Computed values

r²SCAN gives NaTlCaF6 (space group P42nm) a minimum thallium–fluorine bond distance d_min of 2.17 Å, a minimum calcium–fluorine bond distance d_min of 2.24 Å and a minimum sodium–fluorine bond distance d_min of 2.26 Å.

r²SCAN predicts that IrCu2Zn (space group P4/mmm, #123) has a shortest Cu–Cu distance of 2.59 Å and a minimum iridium–zinc bond distance d_min of 2.59 Å.